| Crystal | Space group | Method | Cell volume per atom [Å3/atom] |
|---|---|---|---|
| tetragonal RuPtAgAl | P4/nmm | GGA-PBEsol | 14.6 |
| tetragonal CoAg₃Cu₂ | P4mm | PET-OMat-S (machine-learned potential) | 14.7 |
| Co2Pt2GeSi3 | Pm | PET-OMat-S (machine-learned potential) | 13.8 |
| orthorhombic Fe₂PtPd₂Ni₃ | Pmm2 | EAM (force field) | 12.5 |